Computed values

Formula & Method & Remark & Result \\
\hline
Al$_2$O$_3$ with an Au$_3$Ru metal gate & r²SCAN with HSE06 band edges & a learned potential made the glass; doubtful & E$_F$ − E$_v$ at the interface 3.44 eV \\
CoPt on amorphous HfSiO4 & r²SCAN with HSE06 band edges & a learned potential made the glass; doubtful & E$_F$ − E$_v$ at the interface 3.88 eV \\
ZrO$_2$ with an Al$_3$Hf metal gate & r²SCAN with HSE06 band edges & a learned potential made the glass; doubtful & E$_F$ − E$_v$ at the interface 4.22 eV \\
Fm-3m Au(100) on Pm-3m CsPbBr3(100) & r²SCAN+rVV10 with HSE06 band edges & this method failed a lab check: a barrier's change between two metals on one substrate & E$_F$ − E$_v$ at the interface 0.349 eV \\
IrNi on amorphous Al2O3 & r²SCAN with HSE06 band edges & a learned potential made the glass; doubtful & E$_F$ − E$_v$ at the interface 3.81 eV \\
4H-SiC/Al$_{0.8}$Si$_{0.2}$O$_{0.97}$N$_{0.42}$ interface & r²SCAN with hybrid band edges & a learned potential made the glass & valence band offset (barrier for holes from 4H-SiC into Al$_{0.8}$Si$_{0.2}$O$_{0.97}$N$_{0.42}$) 1.52 eV \\
4H-SiC/Si$_{0.7}$Al$_{0.3}$O$_{1.13}$N$_{0.48}$ interface & r²SCAN with hybrid band edges & a learned potential made the glass & valence band offset (barrier for holes from 4H-SiC into Si$_{0.7}$Al$_{0.3}$O$_{1.13}$N$_{0.48}$) 1.35 eV \\
Al$_2$O$_3$ with a Ca metal gate & r²SCAN with HSE06 band edges & a learned potential made the glass; doubtful & E$_F$ − E$_v$ at the interface 5.11 eV \\
SiO$_2$ with a BaMg metal gate & r²SCAN with HSE06 band edges & a learned potential made the glass; doubtful & E$_F$ − E$_v$ at the interface 6.48 eV \\
Al$_2$O$_3$ with a PbW metal gate & r²SCAN with HSE06 band edges & a learned potential made the glass; doubtful & E$_F$ − E$_v$ at the interface 4.22 eV \\
HfSiO$_4$ with a Pt$_3$Be metal gate & r²SCAN with HSE06 band edges & a learned potential made the glass; doubtful & E$_F$ − E$_v$ at the interface 3.56 eV \\
Al$_2$O$_3$ with a Ga metal gate & r²SCAN with HSE06 band edges & a learned potential made the glass; doubtful & E$_F$ − E$_v$ at the interface 4.38 eV \\